Computed values

r2SCAN+U gives AgCuFeF6 (C2/c) (remark: without LO-TO splitting) a highest optical phonon frequency at Γ of 532 cm⁻¹. r2SCAN+rVV10 gives Tl2CdBr4 (#55) (remark: without LO-TO splitting) a highest optical phonon frequency at Γ of 172 cm⁻¹. r2SCAN+U predicts that BaMg4Mn6O15 (#229) (remark: without LO-TO splitting) has a highest optical phonon frequency at Γ of 595 cm⁻¹. r²SCAN gives Sr2InSbO6 (Fm-3m) (remark: has imaginary modes; without LO-TO splitting) a highest optical phonon frequency at Γ of 822 cm⁻¹. r²SCAN gives Hf8C5N3 (R-3m) (remark: without LO-TO splitting) a highest optical phonon frequency at Γ of 692 cm⁻¹. r²SCAN gives RbCO2N4 (#15) (remark: without LO-TO splitting) a highest optical phonon frequency at Γ of 1467 cm⁻¹. r2SCAN+rVV10 gives Cs2PdAs2 (Cmcm) (remark: without LO-TO splitting) a highest optical phonon frequency at Γ of 291 cm⁻¹. r²SCAN gives PbBi2Nb2O9 (I4/mmm) (remark: has imaginary modes; without LO-TO splitting) a highest optical phonon frequency at Γ of 787 cm⁻¹. r²SCAN predicts that La2O2Se (#194) (remark: without LO-TO splitting) has a highest optical phonon frequency at Γ of 519 cm⁻¹. r²SCAN predicts that Mn2CrGeS6 (#146) (remark: without LO-TO splitting) has a highest optical phonon frequency at Γ of 324 cm⁻¹. r²SCAN predicts that Ag2V2O7 (#12) (remark: without LO-TO splitting) has a highest optical phonon frequency at Γ of 926 cm⁻¹. r2SCAN+rVV10 predicts that C10H6CoN6NaO8 (P-1) (remark: without LO-TO splitting) has a highest optical phonon frequency at Γ of 3192 cm⁻¹. r2SCAN+rVV10 predicts that C6H8CoO4 (#15) (remark: without LO-TO splitting) has a highest optical phonon frequency at Γ of 3107 cm⁻¹. r²SCAN predicts that Th2N2Se (#164) (remark: without LO-TO splitting) has a highest optical phonon frequency at Γ of 490 cm⁻¹. r2SCAN+rVV10 gives Bi3SbS6 (#11) (remark: without LO-TO splitting) a highest optical phonon frequency at Γ of 304 cm⁻¹. r2SCAN+U predicts that NiPtO4 (#65) (remark: without LO-TO splitting) has a highest optical phonon frequency at Γ of 702 cm⁻¹. r²SCAN gives Ni3Ti-type HfPt3 (remark: without LO-TO splitting) a highest optical phonon frequency at Γ of 183 cm⁻¹. r²SCAN gives ZnInON (#26) (remark: without LO-TO splitting) a highest optical phonon frequency at Γ of 610 cm⁻¹. r2SCAN+rVV10 predicts that Rb4CdCl6 (#167) (remark: without LO-TO splitting) has a highest optical phonon frequency at Γ of 221 cm⁻¹. r²SCAN predicts that BaV(BF4)F6 (Pnma) (remark: has imaginary modes; without LO-TO splitting) has a highest optical phonon frequency at Γ of 1105 cm⁻¹. r²SCAN gives Hf3Ge2 (#127) (remark: without LO-TO splitting) a highest optical phonon frequency at Γ of 240 cm⁻¹. r2SCAN+U gives Ca2MnNb2O8 (#15) (remark: without LO-TO splitting) a highest optical phonon frequency at Γ of 792 cm⁻¹. r2SCAN+rVV10 gives BaGdAgS3 (#63) (remark: without LO-TO splitting) a highest optical phonon frequency at Γ of 288 cm⁻¹. r2SCAN+rVV10 gives Cs2YbCl4 (#139) (remark: without LO-TO splitting) a highest optical phonon frequency at Γ of 263 cm⁻¹. r2SCAN+rVV10 predicts that KSbSe2 (#2) (remark: without LO-TO splitting) has a highest optical phonon frequency at Γ of 227 cm⁻¹. r²SCAN gives ordered Mg0.8Cd0.2S (#119) (remark: without LO-TO splitting) a highest optical phonon frequency at Γ of 409 cm⁻¹. r²SCAN gives Lu2FeS4 (#227) (remark: without LO-TO splitting) a highest optical phonon frequency at Γ of 347 cm⁻¹. r²SCAN gives Sr3Nb2O7 (I4/mmm) (remark: has imaginary modes; without LO-TO splitting) a highest optical phonon frequency at Γ of 621 cm⁻¹. r²SCAN gives alpha-Ca3Al2N4 (remark: without LO-TO splitting) a highest optical phonon frequency at Γ of 906 cm⁻¹. r²SCAN gives BaPd(PO4)2 (#12) (remark: without LO-TO splitting) a highest optical phonon frequency at Γ of 1171 cm⁻¹. r²SCAN gives SrFeN3 (Cmcm) (remark: has imaginary modes; without LO-TO splitting) a highest optical phonon frequency at Γ of 1584 cm⁻¹. r²SCAN predicts that MgBe2As2 (P-3m1) (remark: without LO-TO splitting) has a highest optical phonon frequency at Γ of 486 cm⁻¹.